DFT results

## ZrNiGe4 (P4/mmm, tetragonal), +2% biaxial strain in the (001) plane, other dimensions held
DFT-LDA results
mean density of states in a window of roughly ±0.2 eV centred on E_F: 0.467 states/eV per atom

## HfRh5 (Cmmm), at 4 GPa
DFT (PBEsol) results
mean density of states in a window of roughly ±0.2 eV centred on E_F: 1.100 states/eV per atom

## Ti3NbSi2 (Fmm2, orthorhombic), on the lattice of ZrTi3Si2
r2SCAN-L results
mean density of states in a window of roughly ±0.2 eV centred on E_F: 0.619 states/eV per atom

## TaNb4VC3 (Cm, monoclinic)
HSE06 hybrid DFT results
mean density of states in a window of roughly ±0.2 eV centred on E_F: 0.273 states/eV per atom

## AgCu4AuSn2 (Pmm2)
DFT (PBEsol) results
mean density of states in a window of roughly ±0.2 eV centred on E_F: 0.262 states/eV per atom

## TaV2MoO6 (R3, rhombohedral), +0.8% biaxial strain in the (0001) plane
r2SCAN meta-GGA results
remark: doubtful
mean density of states in a window of roughly ±0.2 eV centred on E_F: 0.305 states/eV per atom
spin polarization near the Fermi level: -46.41 %
strain energy E_s: 0.411 meV atom⁻¹

## CaBiSeS (R3m)
DFT (PBEsol) results
mean density of states in a window of roughly ±0.2 eV centred on E_F: 0.563 states/eV per atom
mean Fermi speed: 4.208 10⁵ m/s

## NiAgGa4 (P4/mmm, tetragonal), -2% uniaxial strain along [001]
DFT-LDA results
mean density of states in a window of roughly ±0.2 eV centred on E_F: 0.349 states/eV per atom

## Pb4SiGe3 (Pmm2, orthorhombic), on the lattice of Sn4SiGe3
DFT (PBEsol) results
mean density of states in a window of roughly ±0.2 eV centred on E_F: 0.234 states/eV per atom

## Co2PtNiSi2 (P-4m2, tetragonal)
r2SCAN meta-GGA results
mean density of states in a window of roughly ±0.2 eV centred on E_F: 0.532 states/eV per atom

## Sc2PtCu2 (I4/mmm, tetragonal), -2.4% uniaxial strain along [110], other dimensions held
vdW-DF-C09 results
mean density of states in a window of roughly ±0.2 eV centred on E_F: 0.383 states/eV per atom

## NbAl4 (I4/m, tetragonal)
HSE06 hybrid DFT results
mean density of states in a window of roughly ±0.2 eV centred on E_F: 0.402 states/eV per atom

## Rh4Fe (R-3m, rhombohedral)
HSE06 hybrid DFT results
mean density of states in a window of roughly ±0.2 eV centred on E_F: 0.634 states/eV per atom
spin polarization near the Fermi level: -6.13 %
largest atomic spin magnetic moment: 3.530 μB

## Ti3HfNb2GeSi2 (Amm2)
HSE06 hybrid DFT results
mean density of states in a window of roughly ±0.2 eV centred on E_F: 0.240 states/eV per atom

## L12 PdCu3 (Pm-3m, cubic), -3% uniaxial strain along [111]
DFT (PBEsol) results
mean density of states in a window of roughly ±0.2 eV centred on E_F: 0.342 states/eV per atom
mean Fermi speed: 7.190 10⁵ m/s
strain energy E_s: 8.020 meV atom⁻¹
σ (uniaxial, tension positive): -7.110 GPa

## RuCo2NiGe2 (P3m1)
DFT-LDA results
mean density of states in a window of roughly ±0.2 eV centred on E_F: 0.850 states/eV per atom
spin polarization near the Fermi level: -11.27 %
elastic tensor component C11: 331.2 GPa
elastic tensor component C12: 258.3 GPa
elastic tensor component C13: 146.6 GPa
elastic tensor component C33: 402.0 GPa

## Pb6Si3C (R3m, rhombohedral)
r2SCAN meta-GGA results
mean density of states in a window of roughly ±0.2 eV centred on E_F: 0.219 states/eV per atom

## ZrPdHg2 (P4/mmm, tetragonal)
r2SCAN+SOC results
mean density of states in a window of roughly ±0.2 eV centred on E_F: 0.873 states/eV per atom

## Mg3Pd4Ga2 (P-3m1), +1.2% biaxial strain in the (0001) plane
HSE12 results
mean density of states in a window of roughly ±0.2 eV centred on E_F: 0.275 states/eV per atom
average in-plane stress (tensile positive): 2.538 GPa

## NbVSe4 (Pm)
rVV10 results
mean density of states in a window of roughly ±0.2 eV centred on E_F: 0.440 states/eV per atom
spin polarization near the Fermi level: -56.68 %
G_VRH: 22.40 GPa
Hill Young's modulus E_H: 57.25 GPa
largest atomic spin magnetic moment: 1.152 μB
ν (Hill average): 0.278

## Ag4In2SnSb (Pm, monoclinic)
HSE06 hybrid DFT results
mean density of states in a window of roughly ±0.2 eV centred on E_F: 0.303 states/eV per atom

## MnFeCo2Pt4 (Pmm2, orthorhombic)
r2SCAN meta-GGA results
mean density of states in a window of roughly ±0.2 eV centred on E_F: 0.547 states/eV per atom
spin polarization near the Fermi level: -38.97 %
largest atomic spin magnetic moment: 3.887 μB

## MgBi2N (P63/mmc, hexagonal)
DFT (PBEsol) results
remark: doubtful
mean density of states in a window of roughly ±0.2 eV centred on E_F: 0.398 states/eV per atom

## Yb2NiPdSb2 (P-4m2, tetragonal)
AM05 results
remark: 4f moments left out
mean density of states in a window of roughly ±0.2 eV centred on E_F: 0.836 states/eV per atom
largest atomic spin magnetic moment: 0.000 μB